First-principles data

At the LAK on r2SCAN geometries level, an H atom (neighbours Zn at 1.71 Å (which has 3 O), Zn at 1.73 Å (3 O), Zn at 2.08 Å (4 O); nearest O at 2.72 and 2.88 Å) at an O vacancy holding one H (charge -1; as H on metal; the missing O was bonded to 4 Zn; nearest metals Zn at 1.8 Å, Zn at 1.9 Å, Zn at 2.1 Å, Zn at 2.1 Å and Ga at 3.5 Å) in amorphous In-Ga-Zn oxide (In:Ga:Zn = 5:1:6) (remark: such values missed their lab check, which had only other elements; a learned potential made the glass; it may ionize in a larger cell; metals trap two of the electrons, and in HSE06 such forms are almost never as stable as charge +1; the sign means little, as η is near 1) shows a ²H quadrupole coupling C_Q (eQV_zz/h) of -0.041 MHz and an asymmetry parameter of the nuclear quadrupole interaction of 0.95.

At the HSE06 on r2SCAN geometries level, an H atom (of a hydroxyl; nearest O at 0.971 and 2.10 Å; its O has Ga at 1.93 Å (which has 5 O), Zn at 2.18 Å (5 O), Zn at 2.24 Å (5 O)) at interstitial H (charge +1; as a hydroxyl; nearest metals Ga at 2.3 Å, Zn at 2.6 Å, Zn at 2.6 Å, Ga at 3.0 Å and Zn at 3.3 Å) in amorphous ternary oxide containing gallium and zinc in a mole ratio of 2 to 1 (remark: such values missed their lab check, which had only other elements; a learned potential made the glass) shows a ²H quadrupole coupling C_Q (eQV_zz/h) of 0.286 MHz and an asymmetry parameter of the nuclear quadrupole interaction of 0.04.

According to HSE06 on r2SCAN geometries, an H atom (neighbours In at 1.91 Å (which has 5 O), In at 2.08 Å (5 O), In at 2.37 Å (5 O); nearest O at 2.55 and 2.64 Å; H at 2.30 Å) at an O vacancy holding two H (charge 0; as two H on metals; the missing O was bonded to 3 In and 1 Zn; nearest metals In at 2.1 Å, In at 2.1 Å, Zn at 2.3 Å, In at 2.5 Å and Zn at 2.9 Å) in In-Ga-Zn oxide (amorphous, 3:1:1 metal atomic ratio) (remark: such values missed their lab check, which had only other elements; a learned potential made the glass) has a ²H quadrupole coupling C_Q (eQV_zz/h) of 0.050 MHz and an asymmetry parameter of the nuclear quadrupole interaction of 0.30.

At the r2SCAN level, an H atom (neighbours In at 1.79 Å (which has 4 O), In at 2.07 Å (5 O); nearest O at 2.70 and 2.84 Å) at an O vacancy holding two H (charge 0; as two H on metals; the missing O was bonded to 2 In, 1 Ga and 1 Zn; nearest metals In at 2.0 Å, Ga at 2.3 Å, Zn at 2.6 Å, In at 2.6 Å and Zn at 3.5 Å) in low-density amorphous structure of InGaZnO₄ at 4.75 grams per cubic centimetre (remark: such values missed their lab check, which had only other elements; a learned potential made the glass; includes a lasting rearrangement of the glass) shows a ²H quadrupole coupling C_Q (eQV_zz/h) of 0.066 MHz and an asymmetry parameter of the nuclear quadrupole interaction of 0.10.

According to HSE06 on r2SCAN geometries, an H atom (neighbours In at 1.84 Å (which has 5 O), In at 2.24 Å (4 O); nearest O at 2.68 and 2.77 Å) at an O vacancy holding one H (charge -1; as H on metal; the missing O was bonded to 3 In; nearest metals In at 1.8 Å, In at 2.2 Å, In at 2.2 Å, In at 2.9 Å and In at 3.6 Å) in In-Ga-Zn oxide (amorphous, 10:1:1 metal atomic ratio) (remark: such values missed their lab check, which had only other elements; a learned potential made the glass; it may ionize in a larger cell; metals trap two of the electrons, and in HSE06 such forms are almost never as stable as charge +1) has a ²H quadrupole coupling C_Q (eQV_zz/h) of 0.040 MHz and an asymmetry parameter of the nuclear quadrupole interaction of 0.49.

At the LAK on r2SCAN geometries level, an H atom (neighbours Ga at 1.69 Å (which has 3 O), In at 2.08 Å (5 O); nearest O at 2.53 and 2.65 Å) at an O vacancy holding one H (charge +1; as H on metal; the missing O was bonded to 2 In, 1 Ga and 1 Zn; nearest metals Ga at 1.6 Å, Zn at 2.1 Å, In at 2.4 Å, In at 2.5 Å and Ga at 3.2 Å) in In-Ga-Zn oxide (amorphous, 4:1:1 metal atomic ratio) (remark: such values missed their lab check, which had only other elements; a learned potential made the glass) shows a ²H quadrupole coupling C_Q (eQV_zz/h) of 0.043 MHz and an asymmetry parameter of the nuclear quadrupole interaction of 0.67.

At the r2SCAN level, an H atom (of a hydroxyl; nearest O at 1.034 and 1.45 Å; its O has Ga at 2.06 Å (which has 6 O), Ga at 2.08 Å (4 O), In at 2.23 Å (6 O)) at interstitial H (charge -1; as a hydroxyl; nearest metals In at 2.5 Å, In at 2.5 Å, Ga at 2.5 Å, Ga at 2.6 Å and In at 2.6 Å) in amorphous ternary oxide containing indium and gallium in a mole ratio of 1 to 2 (remark: such values missed their lab check, which had only other elements; a learned potential made the glass; metals trap two of the electrons, and in HSE06 such forms are almost never as stable as charge +1) shows a ²H quadrupole coupling C_Q (eQV_zz/h) of 0.122 MHz and an asymmetry parameter of the nuclear quadrupole interaction of 0.07.

At the LAK on r2SCAN geometries level, an H atom (neighbours Zn at 1.66 Å (which has 3 O), Zn at 1.78 Å (4 O); nearest O at 2.53 and 2.67 Å) at an O vacancy holding one H (charge +1; as H on metal; the missing O was bonded to 4 Zn; nearest metals Zn at 1.7 Å, Zn at 2.0 Å, Zn at 2.2 Å, Zn at 2.7 Å and Zn at 3.2 Å) in amorphous Ga-Zn oxide (Ga:Zn = 1:2) (remark: such values missed their lab check, which had only other elements; a learned potential made the glass) shows a ²H quadrupole coupling C_Q (eQV_zz/h) of 0.054 MHz and an asymmetry parameter of the nuclear quadrupole interaction of 0.36.

At the r2SCAN level, an H atom (of a hydroxyl; nearest O at 0.985 and 1.91 Å; its O has In at 2.17 Å (which has 5 O), Zn at 2.18 Å (5 O), In at 2.36 Å (5 O)) at interstitial H (charge -1; as a hydroxyl; nearest metals Zn at 2.5 Å, Zn at 2.5 Å, In at 2.6 Å, In at 2.9 Å and In at 3.1 Å) in amorphous In-Zn oxide (In:Zn = 1:1) (remark: such values missed their lab check, which had only other elements; a learned potential made the glass; it may ionize in a larger cell; metals trap two of the electrons, and in HSE06 such forms are almost never as stable as charge +1; includes a lasting rearrangement of the glass) shows a ²H quadrupole coupling C_Q (eQV_zz/h) of 0.239 MHz and an asymmetry parameter of the nuclear quadrupole interaction of 0.03.

At the HSE06 on r2SCAN geometries level, an H atom (of a hydroxyl; nearest O at 1.000 and 1.74 Å; its O has Zn at 1.92 Å (which has 4 O), Zn at 2.04 Å (4 O), In at 2.35 Å (6 O)) at interstitial H (charge -1; as a hydroxyl; nearest metals Zn at 2.3 Å, Zn at 2.4 Å, In at 2.8 Å, Zn at 3.0 Å and In at 3.0 Å) in amorphous ternary oxide containing indium and zinc in a mole ratio of 1 to 2 (remark: such values missed their lab check, which had only other elements; a learned potential made the glass; it may ionize in a larger cell; metals trap two of the electrons, and in HSE06 such forms are almost never as stable as charge +1) shows a ²H quadrupole coupling C_Q (eQV_zz/h) of 0.197 MHz and an asymmetry parameter of the nuclear quadrupole interaction of 0.06.

At the HSE06 on r2SCAN geometries level, an H atom (neighbours Ga at 1.63 Å (which has 3 O), Zn at 1.97 Å (3 O); nearest O at 2.82 and 2.82 Å) at an O vacancy holding two H (charge 0; as two H on metals; the missing O was bonded to 2 Ga and 1 Zn; nearest metals Ga at 1.8 Å, Zn at 2.0 Å, Zn at 3.0 Å, Zn at 3.1 Å and Ga at 3.2 Å) in amorphous ternary oxide containing gallium and zinc in a mole ratio of 1 to 1 (remark: such values missed their lab check, which had only other elements; a learned potential made the glass; includes a lasting rearrangement of the glass) shows a ²H quadrupole coupling C_Q (eQV_zz/h) of 0.070 MHz and an asymmetry parameter of the nuclear quadrupole interaction of 0.16.

At the LAK on r2SCAN geometries level, an H atom (of a hydroxyl; nearest O at 0.981 and 2.13 Å; its O has Zn at 2.06 Å (which has 4 O), In at 2.28 Å (5 O), In at 2.38 Å (5 O)) at interstitial H (charge +1; as a hydroxyl; nearest metals Zn at 2.4 Å, In at 2.7 Å, In at 2.7 Å, Zn at 2.9 Å and Zn at 3.0 Å) in In-Ga-Zn oxide (amorphous, 2:1:3 metal atomic ratio) (remark: such values missed their lab check, which had only other elements; a learned potential made the glass) shows a ²H quadrupole coupling C_Q (eQV_zz/h) of 0.251 MHz and an asymmetry parameter of the nuclear quadrupole interaction of 0.04.